Calculated properties

We ran r2SCAN+D3(BJ) on a Bi(Se) center in ordered Zr0.5Ti0.5S1.5Se0.5 (P3m1) (1-in-4 replacement) and found that its average DOS within approximately ±0.4 eV of the Fermi level is 0.395 states/eV per atom.

We ran PET-OMat-S+D3(BJ) (machine-learned potential) on Zn substituting for Ga in In2GaAlSb4 (Pmm2) (1 in 4) and found that its substitutional energy is 0.29 eV.

We ran PBEsol on the HfMoSi(010) surface (Pnma) (thickness t = 3.5 Å) and found that its surface energy per unit area is 2.65 J m-2.

When an O(N) center (site 1 of 8) in ordered Ta0.375Nb0.625N (P3m1) (12.5% O-doped) is calculated with PBEsol, the unit-cell edge length a is 2.926 Å, the length of lattice vector c is 23.07 Å, the mean dopant-site bond length (CN = 6) is 2.272 Å and the volumetric strain based on volume per atom is 0.436 %.

When the B2NP(11-20) surface (P3m1) (thickness t = 8.6 Å) is calculated with SCAN, the CBM depth below vacuum is 3.81 eV.

When the AlH3(11-20) surface (R-3c) (thickness t = 6.7 Å) is calculated with PET-MAD-S 1.6 (machine-learned potential), the surface energy per unit area is 0.68 J m-2.

When the wurtzite ZnS(10-10) surface (P6_3mc) (thickness t = 6.6 Å) is calculated with WC, the CBM depth below vacuum is 3.36 eV. In experiments on ZnS (cubic, F-43m), the electron affinity is 3.9 eV (298 K).

We ran SevenNet-l3i5+D3(BJ) (machine-learned potential) on ordered LiTa0.5Nb0.5O3 (R-3) and found that its bulk elastic modulus is 142 GPa.

When the (001) surface of WPt (Pmma) (5.0 Å film) is calculated with PBE, the average DOS within approximately ±0.2 eV of the Fermi level is 0.787 states/eV per atom.

When a neutral Se vacancy in MoSSe (P-6m2) (24-atom cell, from the pure elements) is calculated with r2SCAN+rVV10 (remark: doubtful: it includes the strain energy of another functional's geometry), the E_f is 2.70 eV.

When a 2D sheet of SnS2 is calculated with r2SCAN, the CBM depth below vacuum is 5.17 eV.

We ran PBEsol on a C(N) center (next to 1 Ge and 2 Si) in ordered Ge0.5Si2.5N4 (I-4) (1-in-16 replacement) (remark: doubtful: it includes the strain energy of another functional's geometry) and found that its substitutional energy is 3.23 eV.

We ran PBE+D3(BJ) on a sheet of VPt2Se6 (C2/m) (1 layer) and found that its average DOS within approximately ±0.2 eV of the Fermi level is 0.584 states/eV per atom, its DOS spin polarization near EF is 76.26 % and its maximum local spin moment is 1.221 μB.

We ran RPBE on CoCu2 (I4/mmm) and found that its average DOS within approximately ±0.2 eV of the Fermi level is 0.780 states/eV per atom, its average vF is 3.649 10⁵ m/s, its DOS spin polarization near EF is -60.95 % and its maximum local spin moment is 1.610 μB.

When a N(O) center (next to 2 Nb) in ZrNbO4 (P-4m2) (1-in-16 replacement) is calculated with PBE, the unit-cell edge length a is 3.587 Å, the length of lattice vector c is 5.219 Å, the mean dopant-site bond length (CN = 2) is 1.973 Å and the volumetric strain based on volume per atom is 0.412 %.

We ran PBE0 on Ge4Bi3SbTe10 (Pm) (remark: doubtful: it includes the strain energy of another functional's geometry) and found that its energy of mixing ΔE_mix (reference states: Ge2Sb2Te5 and Ge2Bi2Te5, both in space group Cm) is -1.352 meV atom⁻¹.